Simulation summary

[DFT (r2SCAN)] copper dialuminide in I4/mcm, #140, He hopping between interstitial positions, at the highest saddle for diffusion in three dimensions, He next to 4 Al and 2 Cu: QTAIM atomic charge q(He) = -0.20 e, Bader atomic volume of helium = 5.0 Å³
[r2SCAN+rVV10] amorphous Al3O3N, one He atom, at one cell's bottleneck, in a ring of 4 Al, 1 N and 3 O atoms, centred 1.7 Å from the nearest atom of the undisturbed glass, closest contact He to Al 1.87 Å, at the transition state (remark: a learned potential made the glass): net charge on the He atom by Bader partitioning = -0.07 e, maximum host-atom displacement = 0.27 Å, strain energy stored in the glass = 0.29 eV
[r2SCAN+rVV10] porous organosilicate glass (SiCOH) with a CH3:Si ratio of 2:3 (Si27C18O45H54 model), one He atom, at one cell's lowest site, centred 2.83 Å from the nearest atom of the undisturbed glass, closest contact He to H 2.83 Å, at rest (remark: the glass is a bond-switching model): net charge on the He atom by Bader partitioning = -0.01 e, maximum host-atom displacement = 0.10 Å, strain energy stored in the glass = 0.00 eV
[r2SCAN+rVV10] densified amorphous SiO2, one He atom, at one cell's bottleneck, in a ring of 8 Si and 8 O atoms, centred 1.96 Å from the nearest atom of the undisturbed glass, closest contact He to O 2.23 Å, at the transition state (remark: the glass is a bond-switching model): net charge on the He atom by Bader partitioning = -0.02 e, maximum host-atom displacement = 0.40 Å, strain energy stored in the glass = 0.07 eV
[r2SCAN+rVV10] amorphous Si4O5N2, one He atom, at one cell's lowest site, centred 2.86 Å from the nearest atom of the undisturbed glass, closest contact He to O 2.87 Å, at rest (remark: a learned potential made the glass): net charge on the He atom by Bader partitioning = -0.01 e, maximum host-atom displacement = 0.01 Å, strain energy stored in the glass = 0.00 eV
[r2SCAN+rVV10] a-SiCN:H with 21 at.% H (modeled as Si46N32C26H28), one He atom, at one cell's bottleneck, in a ring of 9 Si, 5 C and 4 N atoms, centred 1.21 Å from the nearest atom of the undisturbed glass, closest contact He to H 1.74 Å, at the transition state (remark: the glass is a bond-switching model; bonds of the glass change): net charge on the He atom by Bader partitioning = -0.05 e, maximum host-atom displacement = 0.75 Å, strain energy stored in the glass = 0.35 eV
[r2SCAN+rVV10] amorphous Ga2O3, one He atom, at one cell's lowest site, centred 2.43 Å from the nearest atom of the undisturbed glass, closest contact He to O 2.50 Å, at rest (remark: a learned potential made the glass): net charge on the He atom by Bader partitioning = -0.02 e, maximum host-atom displacement = 0.07 Å, strain energy stored in the glass = 0.02 eV
[r2SCAN+rVV10] glassy ZrSiO4, one He atom, at one cell's bottleneck, in a ring of 3 Zr, 2 Si and 5 O atoms, centred 1.99 Å from the nearest atom of the undisturbed glass, closest contact He to O 2.15 Å, at the transition state (remark: a learned potential made the glass): net charge on the He atom by Bader partitioning = -0.03 e, maximum host-atom displacement = 0.17 Å, strain energy stored in the glass = 0.13 eV